Within PBEsol+U, orthorhombic Ba2SrHf2TiO9 [Cmmm] (remark: doubtful: the cell and its end members may not have kept one structure) is found to have an alloy formation enthalpy from the Cmmm parent compounds Ba2SrTi3O9 and Ba2SrHf3O9 of 3.289 meV/atom. Within DFT (r2SCAN), orthorhombic Ba2SrHfTi2O9 [Cmmm] (remark: doubtful: the cell and its end members may not have kept one structure) is found to have an alloy formation enthalpy from the Cmmm parent compounds Ba2SrTi3O9 and Ba2SrHf3O9 of 9.042 meV/atom.